{"compound": "AlMnGe", "system": "slab model of the (100) surface, about 8 Å thick", "method": "r2SCAN", "electronic DOS in a window of about ±0.2 eV centered on the Fermi energy [states/eV per atom]": 0.366, "near-E_F spin polarization [%]": -23.54, "largest local spin magnetic moment μ_spin [μ_B]": 3.248}
{"compound": "orthorhombic ordered GeS0.5Se0.5", "space_group": "Pmn2_1, no. 31", "system": "Br(Se), under +2.4% of biaxial strain in the (010) plane (on the ordered crystal's own axes), 12.5% Br", "method": "rev-vdW-DF2", "a-axis length [Å]": 3.877, "cell length b [Å]": 10.68, "c lattice constant [Å]": 4.458, "mean distance between the dopant and its 3 nearest neighbours [Å]": 2.947, "per-atom volume change ΔV/V_0 [%]": 0.279}
{"compound": "rhombohedral AlInO3", "space_group": "R3c, no. 161", "method": "PBEsol", "lowest zone-center optical phonon frequency (negative if imaginary) [1/cm]": 144.9, "mean electronic dielectric constant ε_∞": 4.213}
{"compound": "trigonal Al3Ga2InN6", "space_group": "P3m1, no. 156", "system": "V(Al)^{×} (site 3 of 3), 36-atom cell", "method": "PBE", "largest local spin magnetic moment μ_spin [μ_B]": 0.452}
{"compound": "Al2GaP2As", "space_group": "Imm2", "system": "(010) surface, 11.7 Å film", "method": "PBEsol", "CBM depth below vacuum [eV]": 4.36}
{"compound": "orthorhombic PtSi", "system": "Sb(Si), 6.25% Sb", "method": "PBEsol", "electronic DOS in a window of about ±0.4 eV centered on the Fermi energy [states/eV per atom]": 0.262}
{"compound": "rhombohedral BiSbSeTe2", "space_group": "R3m, no. 160", "system": "two-dimensional (2D) nanosheet, 1 layer", "method": "PBEsol+D3(BJ)", "remark": "doubtful", "CBM depth below vacuum [eV]": 4.61}
{"compound": "cubic AlPt2Mg3", "space_group": "Fd-3m, no. 227", "system": "Au(Pt), 1 in 8", "method": "revTPSS", "electronic DOS in a window of about ±0.4 eV centered on the Fermi energy [states/eV per atom]": 0.363}